Task: estimate the r2SCAN+rVV10 result for AgBaNdSeTe2 [Cmcm, No. 63].
Answer: volume per atom 31 Å^3/atom

Q: What does r2SCAN+rVV10 give for Cs3Cr2Se4 [C2/c]?
A: The DOS at the Fermi level is 0.23 per eV per atom.

Task: estimate the r²SCAN result for Cu3La2NiSi4 [P-4m2, No. 115].
Answer: average Bader charge of La 1.51 e, average Bader charge of Ni -0.47 e, average Bader charge of Cu -0.29 e and average Bader charge of Si -0.42 e

Q: What does r2SCAN + SOC give for CsO6RbV2 [C2/c, No. 15]?
A: The spin-orbit-induced spin splitting in the valence band is 0.00 meV, the spin-splitting parameter α of the valence band is 0.00 eV Å, the conduction-electron spin splitting is 0.00 meV and the coefficient α of the linear-in-k spin splitting in the conduction band is 0.00 eV Å.